First-principles data

crystal	symmetry	system	method	remark	result
Ir(111) with fcc-site O at one-quarter-monolayer coverage in a (2×2) arrangement	-	band of the C-H stretch of CH bonded to two C and Ir (the lower in wavenumber of 2 such; one mode per cell) at the reacting site after the step RuCp2 → Ru(C5H5)* + C5H5*, supercell cross-section 1.0 nm²	r2SCAN+rVV10	the product may have lower forms	average length of the stretching bonds 1.088 Å; bond-projected interatomic force constant in Cartesian coordinates 31.7 eV/Å²
hexagonal La2O3(0001) hydroxylated to 10.0 OH/nm²	-	reaction O-La(iPrCp)2* + H2O → O-La(iPrCp)(OH)* + iPrCpH (co-reactant's ligand exchange; following O-H* + La(iPrCp)3 → O-La(iPrCp)2* + iPrCpH; the grafted La is bonded to one O and two OH of the surface), periodic surface cell, 1.20 nm²	transition-state theory on r2SCAN+rVV10	this method missed its lab check on barriers; the barrier may be largely the molecule's release from another site; the products lie above the transition state	log10(k/s⁻¹) from the adsorbed state at 300 °C 6.9; log10(k/s⁻¹) from the adsorbed state at 400 °C 7.8
Si_i near the SiO2/Si3N4 interface	-	1.8 Å into the amorphous SiO2 from interface 1, bonded to 1 N + 2 O + 1 Si at charge +2, bonded to 2 O + 2 Si at charge 0	r2SCAN	one site in one model; a metastable level in HSE06; includes a wider rearrangement of the stack; the defect moves or rebonds away from this site; not converged with the cell's size; the same calculation in HSE06 missed its lab check	+2/+1 trap level above the valence band edge of amorphous Si3N4 1.29 eV
aqueous-phase scission of the aluminum–oxygen bond in AlF2(H2O)-OAl(OH)2(H2O) (a molecular model for Al2O3) by H2O2 (whose oxygen–oxygen bond stays intact)	-	1 M etchant, 3 more waters treated explicitly, bond from the metal to the incoming group forms first	r2SCAN-D4/SMD//B3LYP-D4	this method missed its lab check; the metal has fewer neighbors than in many solids, so may react far more easily than its film; the metal may hold too few waters; ωB97M-V's barriers on metals are below measured ones; forms with a further bridge, which can be much lower, were left out	Gibbs energy of activation at 25 °C taken as the largest increase from the reactants or any preceding minimum 55.6 kJ/mol; log10 k (Eyring, per bond, k in s⁻¹, 25 °C, 1 M etchant) 3.1
gaseous cyclo[C(CHCHO)CHCHCHCH]	-	10 Pa in 100 Pa N2	unimolecular rate theory on PBE0-D3(BJ)	the same calculation in ωB97M-V missed its lab check on main-group rates; faster routes may be missing	log10 of an upper bound on the summed rates of all one-step unimolecular decomposition channels in s⁻¹ at 100 °C -23.7; log10 of an upper bound on the summed rates of all one-step unimolecular decomposition channels in s⁻¹ at 200 °C -15.1; log10 of an upper bound on the summed rates of all one-step unimolecular decomposition channels in s⁻¹ at 300 °C -9.5; log10 of an upper bound on the summed rates of all one-step unimolecular decomposition channels in s⁻¹ at 400 °C -5.6; temperature at which the maximum estimate of the total one-step unimolecular dissociation rate reaches 0.01 s⁻¹ 525 °C
polar o-phase HfO2 (Pca21, No. 29) with anion-site fractions of 3.12% N and 3.12% F	-	stress-free Hf32O60N2F2 supercell, uniform polarization switching with interchange of the polar and nonpolar layers	r2SCAN	the same calculation in r2SCAN+rVV10 missed its lab check; another path to the same state is lower; real films switch at far lower fields	forward-switching intrinsic Ec, from the steepest gradient of the energy–polarization path 17.0 MV/cm; backward intrinsic coercive field (maximum-slope estimate from the switching path) 7.9 MV/cm
transition state of the gas-phase oxidative addition Ir(hfac)(CO)2 + Si2H6 → Ir(SiH3)2(hfac)(CO)2	-	singlet path; hfac: hexafluoroacetylacetonate	ωB97X-D3(BJ)	-	imaginary frequency magnitude 233 cm-1; Hirshfeld partial charge summed over the first reactant's atoms 0.09 e
zinc-blende ZnS	F-43m	interstitial H, charge -1, C2v symmetry, local vibrational mode: the 3rd highest of 3, a bend or wag of H across its bonds to Zn and Zn	PBEsol at r2SCAN's lattice	-	harmonic vibrational frequency (64-site supercell, single k-point) 789 cm-1
tetragonal rutile SnO2	-	In_Sn defect, net charge 0, electron spin 1/2, roughly Cs local symmetry	HSE06	-	total spin population on the In atoms 0.00 electrons; total spin population on the O atoms 1.02 electrons; total spin population on the Sn atoms -0.02 electrons
MoSi2	I4/mmm, no. 139	free-standing 1.19 nm thick (101) film, atomic layers: 12, termination: Si on Mo (both surfaces), as-cut outer layer spacing: 0.99 Å, adsorbate: O (ordered, top surface, 7.4 atoms/nm²), temperature: 300 K, current direction: [010], projection: atomic spheres	r2SCAN	-	fraction of the ballistic conductance carried by layer 6 from the top (Si) 0.9 %; fraction of the ballistic conductance carried by layer 7 from the top (Si) 0.6 %; fraction of the ballistic conductance carried by layer 8 from the top (Mo) 15.8 %; fraction of the ballistic conductance carried by layer 9 from the top (Si) 0.9 %; fraction of the ballistic conductance carried by layer 10 from the top (Si) 0.8 %; fraction of the ballistic conductance carried by layer 11 from the top (Mo) 22.6 %
TaN	P-62m	dissolved La, rich limits set by the pure elements or spontaneous vacancies, ignoring other compounds	optB86b-vdW on r2SCAN geometries	the same calculation in r2SCAN missed its lab check; may not be converged with the cell's size; this route is in doubt	equilibrium activation energy for diffusion by the Ta vacancy mechanism, relative to its most stable site (Ta-rich limit) 7.57 eV; N-rich equilibrium activation enthalpy of diffusion via V_Ta, with its most stable site as the zero of energy 4.89 eV
t-Hf0.5Zr0.5O2 (100) slab in vacuum (P42/nmc, 8 cation layers)	-	Miller indices referred to a 3.6 × 3.6 × 5.2 Å cell, alternating Hf and Zr planes, 1 O adsorbed as peroxide per 37 Å² cell on each surface	r2SCAN+rVV10	not checked against measurements; it may have no barrier to the lower form; only metastable	layer-resolved ECoN, cation layer 1 from the higher-E_vac surface 5.7; layer-resolved ECoN, cation layer 2 from the higher-E_vac surface 7.2; layer-resolved ECoN, cation layer 3 from the higher-E_vac surface 7.1; layer-resolved ECoN, cation layer 4 from the higher-E_vac surface 6.8; layer-resolved ECoN, cation layer 5 from the higher-E_vac surface 6.7; layer-resolved ECoN, cation layer 6 from the higher-E_vac surface 7.0
AlSb	F-43m, no. 216	pure shear stress on the (111) plane in the [11-2] direction	r2SCAN	-	relative change in shear-plane spacing at 21% shear strain -0.1 %; relative change in shear-plane spacing at 24.5% shear strain -0.3 %; relative change in shear-plane spacing at 28% shear strain -0.7 %; relative change in shear-plane spacing at 31.5% shear strain -1.1 %; relative change in shear-plane spacing at 35% shear strain -1.6 %; relative change in shear-plane spacing at 38.5% shear strain -2.2 %
bare CoSi2(111), ending in a Si-Co-Si trilayer	-	ordered monolayer of the amine C6H7N (R-NH2 → RNH2*, R = phenyl), 4.1 molecules/nm², 2 per cell	BEEF-vdW on rev-vdW-DF2 geometries	this kind of calculation missed its lab check; such changes were mostly too negative; not every molecule is bonded to the surface	work function difference (coated minus uncoated) -1.95 eV
hydrogenated amorphous silicon carbide (SiC:H) with 42% H (modelled as Si40C44H60)	-	reaction Si-C + HBr → Si-Br + H-C of one molecule with one Si-C bond, at one 1.88 Å bond picked for a low transition state, with the attacked Si bonded to 3 C and 1 Si, and the leaving C to 2 H and 2 Si at angles of 111°, 111° and 112° to the bond	transition-state theory on r2SCAN+rVV10	not checked against measurements; the glass is a bond-switching model; may be several orders of magnitude too high; no tunnelling or back reaction	base-10 logarithm of the unimolecular rate constant in s⁻¹ for reaction of the pre-reactive complex at 25 °C -0.6; log10 per-bond rate (s⁻¹, equilibrated with 1 bar of gas, 25 °C) -3.6
hydroxylated α-Al2O3(0001) (15.3 bridging OH/nm²)	-	band of the umbrella of CH3 bonded to Si (3 modes per cell) at the reacting site before the step O-SiMe3* + TiCl4 → O-TiCl3* + SiMe3Cl (earlier: SiMe3(NMe2) binds at O-H and loses NMe2 as HNMe2), supercell cross-section 1.4 nm²	rev-vdW-DF2	not checked against measurements	IR intensity per cell with the field normal to the surface 28 km/mol
anatase TiO2	I4_1/amd, no. 141	vanadium at the Ti position, charge 0, spin 1/2, about Cs symmetry, nucleus: Ti with 6 O at 1.90 to 1.99 Å, 3.01 Å from the atom with the most spin, mean of 2 alike	DD-PBE0 on HSE06 geometries	not checked against measurements	CQ(⁴⁷Ti) 4.15 MHz
diffusive transport of chlorine along the Σ3[1-10](112) symmetric tilt GB in copper (fcc)	-	-	r2SCAN	this method missed its lab check	Q = E_f + Em along [11-1] (E_f = 0 if no defect must form) 1.32 eV
gaseous C2H3Cl	-	name: chloroethylene	binary-encounter-Bethe (BEB) theory on G0W0 levels//ωB97X-D3(BJ)	this method missed its lab check	peak electron-impact total ionization cross section (TICS) 8.47 Å²
amorphous oxide with a metal composition of In:Ga:Zn = 2:1:1	-	O atom (bonded to 2 In and 1 Zn; 2.79 Å from the defect) at an O vacancy holding one H (charge -1; as H on metal; the missing O was bonded to 1 In, 1 Ga and 1 Zn; nearest metals Ga at 1.5 Å, In at 1.9 Å, Zn at 2.4 Å, Ga at 3.4 Å and Ga at 3.6 Å)	r2SCAN	such values missed their lab check; a learned potential made the glass; it may ionize in a larger cell; metals trap two of the electrons, and in HSE06 such forms are almost never as stable as charge +1	NQCC C_Q for ¹⁷O -3.94 MHz; quadrupole asymmetry parameter η 0.75
oxygen vacancy near the a-ZrO2/a-Al2O3 interface	-	d = 5.2 Å from interface 1 into a-Al2O3, local coordination 3 × Al	r2SCAN	one site in one model; a metastable level in HSE06; the same calculation in HSE06 missed its lab check	+1/0 trap level above the valence band edge of amorphous ZrO2 1.75 eV
Ga-Zn-O in the amorphous phase (Ga:Zn at. ratio 5:1)	-	O atom (bonded to 2 Ga and 1 Zn; 2.16 Å from the defect) at interstitial H (charge +1; as a hydroxyl; nearest metals Ga at 2.4 Å, Ga at 2.5 Å, Ga at 2.9 Å, Ga at 3.1 Å and Zn at 3.3 Å)	LAK on r2SCAN geometries	such values missed their lab check; a learned potential made the glass	NQCC C_Q for ¹⁷O -4.51 MHz
hydroxylated m-HfO2(001) surface with 7.6 nm⁻² of bridging OH	-	reaction O-Zr(NMe2)3* + H2O → O-Zr(NMe2)2(OH)* + HNMe2 (co-reactant's ligand exchange; following O-H* + Zr(NMe2)4 → O-Zr(NMe2)3* + HNMe2; the grafted Zr is bonded to two O and one OH of the surface), slab area 1.06 nm² per cell	transition-state theory on r2SCAN+rVV10	this method missed its lab check on barriers; a higher saddle may lie on the way; a lower path may exist; the barrier may be largely the molecule's release from another site	common logarithm of the reaction rate in s⁻¹ per open site under 1 Torr of reactant gas at 400 °C 4.8; log10(k/s⁻¹) from the adsorbed state at 100 °C 4.7; log10(k/s⁻¹) from the adsorbed state at 200 °C 6.5; log10(k/s⁻¹) from the adsorbed state at 300 °C 7.7; log10(k/s⁻¹) from the adsorbed state at 400 °C 8.5
reaction Ir(CH2CHCH2)* → Ir(CH2CHCH)* + H* on Si-terminated IrSi(011) (axes b < a < c) precovered with 15.3 Si per nm²	-	cell cross-section 1.57 nm^2	RPBE//rev-vdW-DF2	the surface itself rearranges; an adsorbed state may be short-lived; the layer is metastable	forward barrier Ea,fwd, referenced to the adsorbed reactant 2.45 eV